{"formula": "Hf4AlSnN2", "sg": "P-6m2, #187", "xc": "DFT (r2SCAN)", "colour CIELAB (L*)": 76, "colour CIELAB (a*)": 0.00, "colour CIELAB (b*)": -4, "colour CIELAB (C*)": 4}
{"formula": "V3Cr2Fe", "sg": "P4/mmm, #123", "xc": "DFT (r2SCAN)", "colour CIELAB (L*)": 78, "colour CIELAB (a*)": 1, "colour CIELAB (b*)": -4, "colour CIELAB (C*)": 4}
{"formula": "BaV2P2", "sg": "I4/mmm, #139", "xc": "DFT (r2SCAN)", "colour CIELAB (L*)": 66, "colour CIELAB (a*)": 5, "colour CIELAB (b*)": -2, "colour CIELAB (C*)": 5}
{"formula": "Pd3Te2Se2", "sg": "C2/m", "xc": "DFT (r2SCAN)", "colour CIELAB (L*)": 87, "colour CIELAB (a*)": 0.00, "colour CIELAB (b*)": 2, "colour CIELAB (C*)": 2}